DFT results

* non-crystalline In–Ga–Zn oxide with [In]:[Ga]:[Zn] = 1:1:2, O atom (bonded to 2 Ga and 1 Zn; 4.00 Å from the defect) at an O vacancy (charge +2; the missing O was bonded to 2 In and 2 Zn; nearest metals Zn at 1.7 Å, In at 2.6 Å, Ga at 3.0 Å, Zn at 3.1 Å and Zn at 3.2 Å): r2SCAN (remark: not checked against measurements; a learned potential made the glass; includes a lasting rearrangement of the glass; without the cell's charged background, about 0.2 eV higher per unit of positive charge; with the core hole its sign may differ) initial-state O 1s binding-energy shift (relative to its element's mean in the defect-free film) 0.12 eV, initial-state O 1s binding-energy shift (relative to the same atom without the defect) 0.22 eV
* cubic TiN (space group Fm-3m), suspended (110)-oriented film, 1.8 nm in thickness,, 12 atomic layers, 300 K, current along [1-10]: RPBE on rescaled r2SCAN geometries (remark: not checked against measurements; functionals differ widely on its moments) ballistic conductance per width (Fermi level shifted by -0.2 eV) 16.9 G₀/nm, ballistic conductance per width (Fermi level shifted by -0.1 eV) 17.1 G₀/nm, ballistic conductance per width (Fermi level shifted by +0.1 eV) 19.4 G₀/nm, ballistic conductance per width (Fermi level shifted by +0.2 eV) 19.8 G₀/nm